Computed values

| compound | space group | functional | mean density of states in a window of roughly ±0.2 eV centred on E<sub>F</sub> [states/eV per atom] | average v<sub>F</sub> [10⁵ m/s] |
|---|---|---|---|---|
| Nb<sub>2</sub>MoAu | Fm-3m | r²SCAN | 0.906 | 3.594 |